Computed values

We ran r²SCAN on r²SCAN+rVV10 geometries on a surface Si atom (bonded to 3 C, and to C of the adsorbate; 0.1 Å below the adsorbate-free surface's top heavy atom; Si-C 1.80 to 1.94 Å, Si-adsorbate C 1.88 Å) beside intact adsorbed aniline on 4H-SiC slab with a bare (11-20) face (surface coverage 0.93 nm⁻²) and found that its Bader charge of Si (ground state) is 2.78 e and its Bader charge of Si (with the core hole, counting its charge) is 1.92 e. When the reaction H2* → 2 H* on Si-terminated C54-TiSi2(111) precovered with 10.3 Cl per nm² (surface cell area 1.36 nm²) is calculated with harmonic transition-state theory on optB88-vdW//rev-vdW-DF2 (remark: the same calculation in rev-vdW-DF2 missed its lab check on clean surfaces' barriers; the surface itself rearranges; the layer rearranges into a lower form than its reference; an adsorbed state may be short-lived; the layer has a lower arrangement that the search missed; the barrier may be far too high, as the path may not begin at the reactant's lowest pose; counts from the reactant's rearranged layer; the top may be too high, as its layer is in a higher form than the reactant's; may include a further rebuilding of the surface), the log10 of the forward rate constant in s⁻¹ (200 °C) is 4.9, the log10 of the forward rate constant in s⁻¹ (300 °C) is 5.7 and the log10 of the forward rate constant in s⁻¹ (400 °C) is 6.3. We ran HSE06+rVV10 on r²SCAN+rVV10 geometries on one Sc atom on a free-standing octahedral (1T) ZrS<sub>2</sub> monolayer missing one S atom from the upper face and a nearest S atom from the lower face (remark: not checked against measurements; may not be converged; the empty opening is metastable; a trap on the path costs more to leave; the highest hop lies on one face, not in the crossing) and found that its barrier to pass through the sheet from where it lands is 1.09 eV. When an ordered monolayer of the alcohol C10H5F17O (R-OH → RO* + ½ H2, R = 1H,1H,2H,2H-perfluorodecyl) on adsorbate-free Ta(110) surface (packing density 3.72 molecules/nm², 2 per supercell) is calculated with r²SCAN+rVV10 on rev-vdW-DF2 geometries (remark: not checked against measurements), the reaction energy per molecule (from the uncoated surface and the gas, negative if favourable) is -3.25 eV and the work function of the uncoated surface is 5.01 eV. When Cl at the (11-23)[1-100] symmetric tilt grain boundary in hcp Ru (substituting for Ru, 1.21 solute atoms per nm²) is calculated with PBEsol + Landauer transport (remark: the same calculation in r2SCAN missed its lab check on pure metals' clean boundaries; may not be converged), the specific resistance added to the clean boundary's is 0.027 fΩ m², the specific resistance is 0.675 fΩ m², the mean electron reflection probability is 53.9 % and the Landauer conductance per area is 0.7979 ×10¹⁵ S/m². When a single Hf atom adsorbed on the pristine β-Mo<sub>2</sub>N(001) surface is calculated with transition-state theory on r²SCAN+rVV10 with rev-vdW-DF2's prefactor (remark: this method missed its lab check on barriers; the slab's magnetism may be an artefact), the rate per path of hopping in the easiest direction (25 °C) is 0.00077 s⁻¹, the rate per path of hopping in the easiest direction (100 °C) is 0.87 s⁻¹, the rate per path of hopping in the easiest direction (250 °C) is 2600 s⁻¹ and the rate per path of hopping in the easiest direction (400 °C) is 220000 s⁻¹. We ran r²SCAN+rVV10 on the band of the symmetric Si-C stretch of CH3 bonded to Si (mixed with the symmetric Si-N stretch of NH bonded to two Si; 2 modes per cell) at the reacting site after the step N-H* + SiMe3(NMe2) → N-SiMe2(NMe2)* + CH4 on (0001) face of beta-Si<sub>3</sub>N<sub>4</sub> carrying 6.0 NH<sub>2</sub> sites and 6.0 NH sites per nm² (cell area 1.5 nm²) (remark: such values missed their lab check in r2SCAN+rVV10; the product may have lower forms) and found that its harmonic wavenumber (intensity-weighted mean) is 692 cm-1. When a Pt<sub>Ba</sub> center in rhombohedral barium titanate is calculated with DD-RSH-CAM (remark: this charge state isn't settled), the distance from the Pt atom to its nearest neighbour, O (charge +6) is 1.93 Å, the displacement of the Pt atom from the lattice site (charge +6) is 1.03 Å, the distance from the Pt atom to its nearest neighbour, O (charge +5) is 1.93 Å, the displacement of the Pt atom from the lattice site (charge +5) is 1.05 Å, the distance from the Pt atom to its nearest neighbour, O (charge +2) is 1.87 Å and the displacement of the Pt atom from the lattice site (charge +2) is 1.00 Å. We ran HISS on interstitial H in Cu2O in Pn-3m (net spin 1 μB at charge 0 and 0 μB at charge -1, in a metastable form at charge 0) (remark: one vibration describes it poorly; from an extrapolated curve; such barriers missed their lab check, and real ones can be far lower) and found that its classical capture barrier from the configuration-coordinate curves (hole capture at charge -1) is 2.03 eV. We ran r²SCAN on HSE06 geometries on a nearest-neighbor Ca<sub>Ga</sub>–Ca<sub>Ga</sub> pair in wurtzite gallium nitride (charge -1, spin 1/2, about Cs symmetry, nucleus: Ga with 4 N at 1.93 to 1.95 Å, 4.66 Å from the atom with the most spin, mean of 2 alike) and found that its quadrupole coupling eQVzz/h of ⁶⁹Ga is -3.88 MHz and its net spin on the atom (in its Voronoi cell) is 0.003 electrons. When a Si atom (bonded to 3 Si at 2.34 to 2.40 Å; 3.5 Å from the defect's centre; 7.6 Å into the Si from the interface) at a Si vacancy (charge -1; spin moment 1 μB; 7.7 Å into the Si from the interface) in a stack of SiO<sub>2</sub>/Si(001) (biaxial strain: 1.5%, compressive) is calculated with r²SCAN ΔSCF on HSE06 geometries (remark: atoms' shifts narrowly missed their lab check; one small model of the interface; the mean of any spin-split line; the frozen core made Si's shifts 12% too large in test molecules; not converged with the cell's size), the core-level Si 2p binding-energy shift (relative to the same atom without the defect) is -0.75 eV. We ran B3LYP-D4/C-PCM on the fourth transition state in the aqueous cleavage of the Si-O bond of SiF3-OB(OH)2 (a cluster model of borosilicate glass) by acid hydrolysis with H3O⁺ (3 further explicit waters, etchant at 1 mol/L, associative path; at this point: Si-O breaks) and found that its Si-O distance (bond to the leaving group) is 2.417 Å and its magnitude of the imaginary frequency is 32 cm-1.